First-principles data

According to rev-vdW-DF2, the band of the bend of GeH bonded to three Ge (4 modes per cell) at the reacting site after the step SiH3CH3(g) → SiH2CH3* + H* (at two bonded surface atoms (bare Ge and bare Ge)) on Ge(110) surface with all other sites capped by H (slab model with a cell area of 1.4 nm²) (remark: the product may have lower forms) has a harmonic vibrational frequency (intensity-weighted average) of 550 cm^-1.
According to PBEsol at r2SCAN's lattice, a Na(i)-N(O) pair in alpha-quartz SiO2 (No. 154) (charge +1, C1 symmetry, local vibrational mode: the 2nd highest of 2, an asymmetric Si-N-Si stretch, in a phonon gap) (remark: its lab check passed, but had no case like this) has a ν_harm of 982 cm^-1.